Calculated properties

- La2O2(O2) (space group C2/m): TASK calculated difference between the minimum direct gap and the fundamental gap with the TASK functional 0.17 eV
- CaAl4SiN6 (space group P21, No. 4): TASK calculated difference between the minimum direct gap and the fundamental gap with the TASK functional 0.28 eV
- Ba2CaGa2N4 (space group Pnna): TASK calculated difference between the minimum direct gap and the fundamental gap with the TASK functional 0.12 eV
- barium metatitanate (BaTiO3) (space group P63/mmc, No. 194): TASK calculated difference between the minimum direct gap and the fundamental gap with the TASK functional 0.00 eV
- Ta8Ir8Cu3Ga3Sn5 (space group R3m, No. 160): TASK calculated difference between the minimum direct gap and the fundamental gap with the TASK functional 0.00 eV
- Dy2O2Se (space group P-3m1, No. 164): TASK (remark: 4f levels left out) calculated difference between the minimum direct gap and the fundamental gap with the TASK functional 0.45 eV
- hafnium(IV) oxide (HfO2) (space group Pa-3, No. 205): TASK calculated difference between the minimum direct gap and the fundamental gap with the TASK functional 0.60 eV
- MgAl2SiO6 (space group Cmcm, No. 63): TASK calculated difference between the minimum direct gap and the fundamental gap with the TASK functional 0.00 eV
- columbite-type magnesium metaniobate: TASK calculated difference between the minimum direct gap and the fundamental gap with the TASK functional 0.00 eV
- LiHf2ZrRu2Ir3Al2Si (space group P3m1, No. 156): TASK calculated difference between the minimum direct gap and the fundamental gap with the TASK functional 0.05 eV
- Zn2AlO2(BO3) (space group Pbam, No. 55): TASK calculated difference between the minimum direct gap and the fundamental gap with the TASK functional 0.00 eV
- SrGa2B2O7 (space group Cmcm, No. 63): TASK calculated difference between the minimum direct gap and the fundamental gap with the TASK functional 0.05 eV
- dysprosium sesquioxide (Dy2O3) (space group Pnma, No. 62): TASK (remark: 4f levels left out) calculated difference between the minimum direct gap and the fundamental gap with the TASK functional 0.00 eV
- KBaScWO6 (space group P4/nmm, No. 129): TASK calculated difference between the minimum direct gap and the fundamental gap with the TASK functional 0.01 eV